Simulation summary

Within r²SCAN, a neutral Ga vacancy in Heusler ScCu$_2$Ga (Fm-3m) (Ga-rich) (remark: ends as Cu on Ga's site beside a vacancy of Cu) is found to have a unrelaxed formation energy of 3.26 eV and a change of net moment of 0.0 μB.
Within HSE06, the (10-1) surface of ScV3O9 (C2/c) (ending in half a plane of O over VO, O and O, from the bulk band edges) is found to have an ionization potential of 10.24 eV.
tetragonal Dy1 Pd2 Si2 (101) (I4/mmm) (top layer Pd, then Si and, on the other side, top layer Dy, then Pd) was studied in r²SCAN, where its mean surface energy equals 1.67 J/m² and its mean tensile surface stress averaged over directions equals 0.7 N/m.
Au on Zr's site in monoclinic ZrO2 (P21/c) was studied in HSE06, where its emission width at 300 K (hole capture at charge -2) equals 0.73 eV.
The (10-1) surface of RbVP2S7 (C2) (ending in S over P, S, S and RbVS, from the bulk band edges) was studied in r2SCAN+rVV10, where its electron affinity equals 4.69 eV.
trigonal Br7 Ce3 I1 (P3m1) was studied in r2SCAN+rVV10, where its nearest neighbours (Ce–Br) equals 2.95 Å and its nearest neighbours (Ce–I) equals 3.23 Å.
Within r²SCAN, triclinic Bi2 O21 S6 (10-1) (P-1) (top layer O, then O (out of S$_2$O$_2$), O, O, S$_2$O (out of S$_2$O$_2$) and 2 O, from the bulk band edges) is found to have an ionization potential of 8.85 eV.
A Si-on-Al substitution in monoclinic Al3 N4 Y1 (Cm) (site 2a at 0.24 0 0.89, in the growth that favours it most) was studied in r2SCAN with HSE06 band edges, where its formation energy with Fermi level at valence band top (charge -1) equals 4.92 eV.
Within r2SCAN+rVV10 with HSE06 band edges, antisite Bi on the Te sublattice in rhombohedral bismuth telluride (R-3m) (site 6c at 0 0 0.21, in the growth that favours it most) is found to have a formation energy with Fermi level in mid gap of 0.27 eV.
Within HSE06, monoclinic Ga1 Ir1 S3 (P2$_1$/m) is found to have a computed layer band gap of 2.11 eV.
A S vacancy in trigonal Bi2 In4 S9 (P-3c1) (site 12g at 0.03 0.38 0.92, in the growth that favours it most) was studied in r2SCAN with HSE06 band edges, where its formation energy with Fermi level in mid gap equals 0.61 eV.
orthorhombic Ga2 Ni1 Sc1 (021) (Cmcm) (top layer Sc, then Ga) was studied in r²SCAN, where its tensile surface stress averaged over directions equals 1.8 N/m.
An As-on-Se substitution in cubic P1 Rh1 Se1 (P2$_1$3) (in the growth that favours it most) was studied in r2SCAN with HSE06 band edges, where its formation energy with Fermi level at valence band top (charge 0) equals 1.20 eV and its formation energy with Fermi level at valence band top (charge -1) equals 1.21 eV.
Within HSE06, a random alloy of Mg0.375Zn0.625SiP2 (I-42d) is found to have a computed band gap with spin-orbit coupling of 2.01 eV and a computed gap bowing of -0.08 eV.
Within r²SCAN, hexagonal Au1 Sm1 Sn1 (10-10) (P6$_3$mc) (top layer AuSn, then 2 Sm) is found to have a surface energy of 1.36 J/m2.
Within HSE06, a vacancy of O next to interstitial H in Cu2O (Pn-3m) (remark: the atom fills the vacancy) is found to have a binding energy (positive if they attract) (v_O(0) + H_i(+1) → v_O–H_i(+1)) of 1.00 eV.